DFT results

Calculations on the reaction Ru(tmm)(CO)3 → Ru(tmm)(CO)2* + CO (Ru(tmm)(CO)3 = tricarbonyl(trimethylenemethane)ruthenium) on amorphous HfO2 with a surface F density of 6.7 nm⁻² (1.19 nm² cell) with r2SCAN+rVV10 (remark: one patch of a glass that a learned potential made; the slab has a lower form) yield a r(Ru–F) for the bond formed, product structure of 2.20 Å.